Computed values

Within r2SCAN+rVV10, Ga₂Mg₂Se₅ (#164) is found to have a ΔHf of -1.04 eV/atom.

a (010)-oriented Sr₂BaO₃ surface (#70) was studied in r²SCAN, where its ionisation energy equals 3.55 eV.

Within HSE, ZnMgO₂ (#33) is found to have an atomic volume of 11.9 A^3/atom.

Within r²SCAN, Co2TiSi (Fm-3m) is found to have a maximum local moment m_max of 1.17 μB, a μ0M of 0.50 T, an absolute spin polarisation at the Fermi level of 100 % and a magnetic energy difference ΔE = E_other − EFM (lowest-energy other order) of 144 meV per magnetic atom. Experiment gives it a saturation moment per atom of 0.49 μB (L2_1).